Calculated properties

r²SCAN run on YAmN2 (space group R-3m) finished: absorption of a small sphere in water (400 to 700 nm) = 16 μm²/μm³, absorption of a small sphere in water (700 to 1350 nm) = 12 μm²/μm³
r²SCAN run on In6PuO12 (space group R-3) finished: volume = 12.7 Å³ per atom
r²SCAN run on YScNiCu (space group F-43m) finished: colour CIELAB (L*) = 73, colour CIELAB (a*) = -6, colour CIELAB (b*) = 3, colour CIELAB (C*) = 7
r2SCAN+rVV10 run on Ge3SiTe4 (space group Pmn2_1) finished: mean Bader charge (Ge) = 0.39 e, mean Bader charge (Si) = 0.41 e, mean Bader charge (Te) = -0.40 e
r²SCAN run on Hf3Mo2Zn (space group Cmmm) finished: elastic constant (C44) = 61.7 GPa, elastic constant (C55) = 58.3 GPa, elastic constant (C66) = 56.0 GPa
r²SCAN run on Ti5Bi (space group Cmmm) finished: elastic constant (C44) = 65.8 GPa, elastic constant (C55) = 109 GPa, elastic constant (C66) = 53.2 GPa
r²SCAN run on La4Ni3C5 (space group C2/m) finished: volume = 16.8 Å³ per atom
r2SCAN+rVV10 run on In2SbAs (space group I-42d) finished: bulk over shear modulus = 2.08, longitudinal sound speed = 3.89 km/s, transverse sound speed = 2.10 km/s, mean sound speed = 2.35 km/s, Debye temperature = 222 K, minimum lattice thermal conductivity = 0.45 W/(m K)
r²SCAN run on RhSBr (space group F-43m) finished: energy above hull = 2 meV/atom, cohesive energy = 3.85 eV/atom, density = 5.19 g/cm³
r²SCAN run on La2Pd2GeAs (space group P-6m2) finished: electrons per atom (filled shells, Ge 4s) = 1.4, band centre from the Fermi level (filled shells, Ge 4s) = -8.29 eV, electrons per atom (filled shells, Ge 4p) = 3.1, band centre from the Fermi level (filled shells, Ge 4p) = -1.93 eV, electrons per atom (filled shells, As 4s) = 1.5, band centre from the Fermi level (filled shells, As 4s) = -10.98 eV
r2SCAN+U run on LiInNpCl6 (space group P-31c) finished: magnetic moment = 0.33 μB per atom
r2SCAN+rVV10 run on BaGdAgTe2Se (space group Cmcm) finished: electron mass (along a) = 0.32 m_e, electron mass (along b) = 0.84 m_e, electron mass (along c) = 1.1 m_e
r²SCAN run on BaGa2 (space group Imma) finished: resistivity times mean free path along worst axis = 77.9 ×10⁻¹⁶ Ω m²
r²SCAN run on La2Mo3O12 (space group P-42_1m) finished: bulk over shear modulus = 2.33, longitudinal sound speed = 4.56 km/s, transverse sound speed = 2.38 km/s, mean sound speed = 2.66 km/s, Debye temperature = 297 K, minimum lattice thermal conductivity = 0.73 W/(m K)
r²SCAN run on YRu2IrB (space group P4/mmm) finished: nearest neighbours (Ir–B) = 2.08 Å, nearest neighbours (Ru–B) = 2.10 Å, nearest neighbours (Y–Ru) = 2.95 Å
r²SCAN run on CuInGa (space group Pmmm) finished: mean Bader basin volume (Cu) = 14.1 Å³, mean Bader basin volume (In) = 21.6 Å³, mean Bader basin volume (Ga) = 18.0 Å³